{"formula": "Rb2TiF5", "sg": "P4/mmm", "case": "Br substituting for F (2-fold site), 1 in 20", "xc": "GAM", "remark": "doubtful: it includes the strain energy of another functional's geometry", "substitution energy [eV]": 3.50}